Calculated properties

crystal & symmetry & case & theory & remark & result \\
\hline
Ti3Ni4Ge4 & Immm & at 9 GPa & PBEsol & - & mean atomic volume 12.9 Å³ per atom \\
Zn2Cd3Se4Te & Imm2, orthorhombic & - & HSE06 & - & formation energy -0.75 eV atom⁻¹ \\
UN2O4Br4 & P-1, triclinic & - & r²SCAN+D3(BJ) & - & unit-cell parameter a 5.610 angstrom; cell length b 6.894 angstrom; c 6.930 angstrom; calculated density 4.316 g/cm^3; mean NN distance 1.888 angstrom; shortest N–neighbor distance in the first coordination shell 1.102 angstrom \\
Zn5Hg3S7Se & P3m1, trigonal & - & PBEsol & without LO-TO splitting & top zone-centre optical mode 332 1/cm \\